Formula	Space group	Method	Lowest optical-branch frequency at the BZ center (negative for an imaginary mode) [cm-1]
Ga2Zn2Pt2Sc	No. 166	PET-MAD-S 1.6 (machine-learned potential)	66.63
AlGa4NAs4	No. 160	MACE-MPA-0 (machine-learned potential)	38.37